crystal	space group	method	remark	result
Zn8Al	I4/mmm	DFT (r2SCAN)	-	PDOS(E_F) of zinc 3d orbitals per eV per atom of Zn 0.009; PDOS(E_F) of aluminum 3p orbitals per eV per atom of Al 0.33
Cu4InGe	F-43m	DFT (r2SCAN)	-	CIE L* 86; CIELAB a* (+ red, − green) 4; CIELAB b* (+ yellow, − blue) -1; colour coordinate C* (CIELAB) 4
V5WMo4	P4/mmm	DFT (r2SCAN)	-	ε″ (interband, 3 eV) 22; ε″ (interband, 5 eV) 17
YSc2B6	P6/mmm	DFT (r2SCAN)	metallic, and in good metals electrons carry most of the heat	bulk-to-shear modulus ratio 1.01; longitudinal wave velocity 10.1 km s⁻¹; transverse elastic wave velocity v_t 6.60 km s⁻¹; mean sound velocity v_m 7.23 km s⁻¹; Debye temp. 974 K; κ_L,min 2.7 W/(m·K)
Sr14Al8As3	R-3	DFT (r2SCAN)	-	PDOS(E_F) of strontium 4d orbitals per eV per atom of Sr 0.37; PDOS(E_F) of aluminum 3p orbitals per eV per atom of Al 0.19; PDOS(E_F) of arsenic 4s orbitals per eV per atom of As 0.012; PDOS(E_F) of arsenic 4p orbitals per eV per atom of As 0.042
Ti2Cr3Si	P63/mmc	DFT (r2SCAN)	-	ε′(633 nm) -1.1; imaginary dielectric function ε_2(633 nm) 33
Pb2Ti3O8	C2/m	r²SCAN+rVV10	-	in-plane electron effective mass 1.5 m_e; DOS effective mass m_d* of the conduction band 1.8 m_e; effective density of states in the conduction band at 300 K 5.9e+19 cm⁻³; gap to the next-higher conduction band 0.36 eV; hole effective mass m_p* 0.67 m_e; m_h* (∥ layers) 1.1 m_e
Sr2PdIn8	P4/mmm	DFT (r2SCAN)	-	rigidity modulus 27.0 GPa; E-modulus 67.8 GPa; ν 0.26; D_calc 6.95 g cm⁻³; hydrostatic bulk modulus 46.2 GPa; elastic anisotropy index Aᵁ 0.03
La3AgN	Pnma	r²SCAN+rVV10	-	N 2p orbital occupancy per atom 3.9; normalized first moment of the occupied N 2p projected density of states about E_F -2.96 eV
double perovskite NaBa2OsO6	-	DFT (r2SCAN)	-	reflectivity at 450 nm 29 %; reflectivity at 550 nm 24 %; reflectivity at 633 nm 20 %; reflectivity at 650 nm 19 %
Ca3Zn2In	P4/mmm	DFT (r2SCAN)	-	reflectance trough wavelength 620 nm; reflectance at the dip 53 %
Y2PdAg	P4/mmm	DFT (r2SCAN)	metallic, and in good metals electrons carry most of the heat	electronic thermal conductivity κ_e at 300 K estimated using the Wiedemann-Franz law 41 W/(m·K); bulk-to-shear modulus ratio 3.03; longitudinal wave velocity 4.07 km s⁻¹; transverse elastic wave velocity v_t 1.95 km s⁻¹; mean sound velocity v_m 2.19 km s⁻¹; Debye temp. 230 K; κ_L,min 0.55 W/(m·K)